| Crystal | Symmetry | System | Functional | Remark | ΔEf [eV atom⁻¹] |
|---|---|---|---|---|---|
| In4SeS | Amm2, orthorhombic | - | r2SCAN meta-GGA | - | -0.41 |
| Sr4SeSTe2 | Pmm2, orthorhombic | - | r2SCAN meta-GGA | - | -2.19 |
| Mg4ZnHgAs4 | P3m1, trigonal | 1:1 superlattice | DFT-LDA | doubtful: it includes the strain energy of another functional's geometry | -0.42 |
| TiNiPt2AlGa | Pmm2, orthorhombic | 2:2 superlattice | r2SCAN meta-GGA | - | -0.70 |
| CoNiInSb | Pmn21, orthorhombic | - | r2SCAN meta-GGA | - | -0.04 |
| CsRbCd2SbBi | Pmm2, orthorhombic | 1:1 superlattice | r2SCAN meta-GGA | - | -0.47 |
| CaIrPtSi2 | P4/nmm, tetragonal | - | r2SCAN meta-GGA | - | -1.03 |
| Mo2Ag2CuAl3 | P4mm, tetragonal | - | r2SCAN meta-GGA | - | 0.10 |
| Ti2GaC | R3m, rhombohedral | - | DFT (PBEsol) | - | -0.81 |
| In2BrCl | Pmmn, orthorhombic | 4:4 superlattice | DFT (PBEsol) | - | -0.71 |
| Ti2SnP | P63/mmc, hexagonal | - | OFR2 | doubtful: it includes the strain energy of another functional's geometry | -0.82 |
| MgAgHf2Zr2Pd2 | P4mm, tetragonal | 2:2 superlattice | MS-PBEl | doubtful: it includes the strain energy of another functional's geometry | -0.43 |